orthorhombic CsYHgSe3 (Cmcm, orthorhombic), (010) slab
functional: r2SCAN
valence band maximum below the vacuum level: 3.02 eV

Cu2HfSe3 (C2/m)
functional: r2SCAN
ρ: 7.18 g/cm3
energy relative to competing phases: 0 meV per atom
cohesive energy (E_coh): 4.48 eV atom⁻¹